r2SCAN run on NiAs-type TiSb (P63/mmc) finished: ΔE_f = -0.57 eV/atom [measured: formation enthalpy = -140.6 kJ/mol (combustion calorimetry)]
r2SCAN run on tetragonal Ti2Cu2In (I4/mmm), without spin polarization finished: ΔE_f = -0.12 eV/atom
r²SCAN+U run on tetragonal Mg4Mn2TiO8 (I4/mmm) finished: ΔE_f = -2.77 eV/atom
r2SCAN run on cubic HfIr2Cu (Fm-3m) finished: ΔE_f = -0.52 eV/atom